At the DFT (PBEsol) level, Si4Ge3C (P-43m) shows a density of states within about 0.4 eV of the Fermi level of 0.112 states/eV per atom, a highest zone-centre vibration of the computed cell of 567.8 cm⁻¹ and an energy of mixing from SiC and SiGe in the F-43m structure of 259.4 meV/atom. At the r2SCAN+D3(BJ)-ATM level, tetragonal LaIrP (110) (I41md) (4.4 Å thick) shows a work function of 2.83 eV.